Calculated properties

When a pair made of sulfur substituting for oxygen and copper substituting for zinc (SO–CuZn) in zinc oxide (ZnO) (charge 0, spin 1/2, about Cs symmetry, nucleus: Cu with 3 O at 1.91 to 2.12 Å and 1 S at 2.22 Å, part of the defect and with the most spin) is calculated with HSE06 (remark: transition-metal guests' couplings missed their lab check; the orbital term is left out, and may be large), the ⁶³Cu anisotropic hyperfine constant b (A∥ = a + 2b) is -250 MHz.